Computed values

Within r2SCAN+rVV10, C30H40Br2O2S2 (P-1) is found to have an electron occupation of the 3p subshell per sulfur atom of 3.8, a mean energy of the filled sulfur 3p states measured from the valence band edge of -4.05 eV, an electron occupation of the 4p subshell per bromine atom of 5.0 and a mean energy of the filled bromine 4p states measured from the valence band edge of -3.39 eV.
Within r2SCAN, HfNbZn intermetallic (Amm2) is found to have a σ_abs/V for a small spherical nanoparticle in water at λ = 400–700 nm of 12 μm²/μm³ and a σ_abs/V for a small spherical nanoparticle in water at λ = 700–1350 nm of 4.8 μm²/μm³.
the potassium sodium iron oxide K3NaFe2O8 (P-3m1) was studied in r2SCAN+U shifted to the HSE06 gap, where its direct absorption onset at α = 1 μm⁻¹ equals 3.51 eV, its theoretical optical absorption onset relative to Eg equals 0.08 eV, its direct absorption onset at α = 10 μm⁻¹ equals 3.57 eV, its 589 nm absorption coefficient due to k-conserving transitions equals 0.00 per μm and its ideal solar cell efficiency for a 0.5 μm thick absorber with direct absorption only equals 1.3 %.
Within r2SCAN, YSeF (R-3m) is found to have a ΔE(VB1–VB2) of 0.00 eV.